When Mg3Be2Te5 [Cmc21, No. 36] (gap: HSE06, wavelength: 589, thickness: 500) is calculated with an independent-particle absorption spectrum with spin-orbit coupling (PBE, with HSE06's shift), the computed absorption onset offset E_onset − Eg including SOC is 0.17 eV, the polarization-dependent absorption edge shift including spin-orbit effects is 0.02 eV, the optical absorption coefficient at 589 nm including spin-orbit coupling is 0.00 per μm, the solar cell efficiency limit η_max at 500 nm absorber thickness including spin-orbit interaction is 1.9 %, the refractive index at 589 nm including spin-orbit coupling is 2.64 and the SOC-included refractive-index anisotropy Δn at 589 nm is 0.021.